DFT results

Crystal; Space group; Case; Method; Remark; Result
tetragonal intermetallic Fe2CoAl; P4/mmm, no. 123; -; GGA-PBEsol; -; "density of states within about 0.2 eV of the Fermi level 0.938 states/eV per atom; mean Fermi velocity 2.414 10⁵ m/s; spin polarisation near the Fermi level -60.18 %; largest spin moment on one atom 1.942 μB"
orthorhombic Si3C2; Imm2, no. 44; under 10 GPa; GGA-PBE; -; volume 11.3 Å³/atom
rhombohedral ScGa2AlO6 (scandium gallium aluminum oxide); R3, no. 146; +3.6% [11-20]/[1-100] shear strain; GLLB-SC; -; electron effective mass 0.41 m_e
wurtzite AlN; P63mc; -1.5% biaxial strain in the (0001) plane, other dimensions held; MACE-MPA-0 (machine-learned potential); -; "energy relative to the unstrained cell 7.642 meV/atom; mean in-plane stress, positive in tension -7.908 GPa"
orthorhombic AgCuSe (silver copper selenide); Cmcm, no. 63; +1.8% [001]/[100] shear strain; r²SCAN; without LO-TO splitting; highest zone-center phonon 219 cm-1
monoclinic ordered Ga0.25Al0.75N; Cm, no. 8; P3m1 configuration; PET-OMat-S (machine-learned potential); -; volume 10.9 Å³/atom
tetragonal NaLaTi2O6 (sodium lanthanum titanium oxide); P4/mmm, no. 123; -; r²SCAN; -; calculated smallest direct gap 2.643 eV
monoclinic ZrHfSiO6; P2, no. 3; +4.5% strain applied along the [010] axis; r²SCAN; -; calculated band gap 5.06 eV
CoNiO2; R-3m; -1.2% biaxial strain in the (11-20) plane; rigid-ion Morse (force field); -; "energy relative to the unstrained cell 3.056 meV/atom; mean in-plane stress, positive in tension -4.429 GPa"
rhombohedral ordered Sr0.5Ca0.5O; R-3m, no. 166; uniaxial ε_[0001] = +2.4%, ε⊥ = 0; GGA-PBEsol; -; calculated smallest direct gap 3.547 eV
CdHgS2; Pmm2; -; PBE0@PBE; -; calculated smallest direct gap 1.734 eV
VS2; Pnnm; -; AM05; -; magnetic moment 0.26 μB/atom